Computed values

When the formation of B* and Me-amd* from BN(C(CH3)(NCH3))(CH3)* on the (0001) facet of Co (Me-amd: N,N'-dimethylacetamidinate) is calculated with rev-vdW-DF2, the B-N distance in the transition state (breaking bond) is 2.41 Å, the magnitude of the transition state's imaginary frequency (rigid slab) is 112 cm-1, the net Bader charge on the adsorbate in the transition state is -0.42 e and the zero-point correction to the forward barrier is -0.05 eV.